- C₈H₈Cl₂N₄Zn (Ccce, orthorhombic), holes in the valence band: HSE06 with spin–orbit coupling Seebeck coefficient α for a doping density of 1e+18/cm³ at 900 K 753 μV K⁻¹, Seebeck coefficient α for a doping density of 1e+19/cm³ at 900 K 555 μV K⁻¹, Seebeck coefficient α for a doping density of 1e+20/cm³ at 900 K 357 μV K⁻¹, Seebeck coefficient α for a doping density of 1e+21/cm³ at 900 K 159 μV K⁻¹
- RbCuO (I4/mmm, tetragonal), n-type carriers: r2SCAN with spin–orbit coupling maximum PF/τ at 300 K with a Seebeck coefficient of at least 100 μV/K in magnitude 5.4 ×10¹⁰ W/(m K² s)